Calculations on WBi₅Ag₁₈Se₁₈ in P1, #1 with r²SCAN+rVV10 yield a formation enthalpy of -0.14 eV/atom.